{"compound": "AlGaIn2Se6", "space_group": "R3", "system": "uniaxial ε_[0001] = +2.25%, ε⊥ = 0", "method": "DFT-PBEsol", "remark": "doubtful", "density of electronic states g(E) within roughly 0.2 eV on either side of the Fermi level [states/eV per atom]": 0.016}
{"compound": "PtNiPd2Ge4", "space_group": "Pm", "system": "under biaxial strain of -2.4% in the (001) plane, other dimensions fixed", "method": "DFT-PBE", "density of electronic states g(E) within roughly 0.2 eV on either side of the Fermi level [states/eV per atom]": 0.313}